First-principles data

| compound | symmetry | theory | remark | E$_{f}$ [eV/atom] |
|---|---|---|---|---|
| TiSnS2Se2 | Imm2 | GGA-PBEsol | - | -0.76 |
| Ta3Nb2Au | Cmmm | HSE06 hybrid DFT | - | -0.07 |
| trigonal Ba$_{2}$MgH$_{6}$ | P$\bar{3}$m1 | GGA-PBEsol | - | -0.50 |
| monoclinic Ni$_{6}$Ag$_{2}$Co$_{3}$CuSn$_{4}$ | Cm | r2SCAN meta-GGA | doubtful | 0.09 |